First-principles data

Formula & System & Method & Remark & Adsorption energy (negative if bound) [eV] \\
\hline
HCl adsorption on Si(100)-2×1 with a single H on each atom of every dimer & associative (non-dissociative) adsorption at 0.85 nm⁻² & RPBE-D3//r2SCAN+rVV10 & not checked against measurements & -0.16 \\